PBE+D3(BJ) run on Si₈C₇Ge (space group Pm) finished: near-Fermi-level density of states (DOS, window half-width ≈ 0.4 eV) = 0.086 states/eV per atom
DFT-PBEsol run on ordered Hf₀.₂Ti₀.₈N (space group I4/m), -4.5% (100) biaxial strain, out-of-plane dimension fixed finished: near-Fermi-level density of states (DOS, window half-width ≈ 0.2 eV) = 0.383 states/eV per atom, E_strain = 108.5 meV per atom, ⟨σ_∥⟩ (tension positive) = -43.30 GPa
PET-OMat-S (machine-learned potential) run on monoclinic Cr₃Se₄ (space group C2/m) finished: V/N = 20 Å^3/atom
HSE03 run on c-hafnia finished: calculated direct band gap = 5.241 eV [expt.: HfO2 (phase not stated): smallest direct gap = 5.9 eV]
SevenNet-0 (machine-learned potential) run on lutetium fluoride (space group P3̄m1) finished: lowest optical-branch frequency at the BZ center (negative for an imaginary mode) = 138.0 cm^-1
DFT-PBE run on Ga₂AlN₃ (space group P3m1) (remark: without LO-TO splitting) finished: highest-frequency Γ mode without LO–TO splitting = 728 cm^-1
HSE06@PBE run on YOI (space group P4/nmm), on the lattice of LaOI finished: calculated electronic band gap = 4.4 eV
MACE-MPA-0 (machine-learned potential) run on LiFeN (space group P63mc) (remark: doubtful: it relaxed to a cell whose proportions differ from the given one's by over 8%; without LO-TO splitting) finished: highest-frequency Γ mode without LO–TO splitting = 436 cm^-1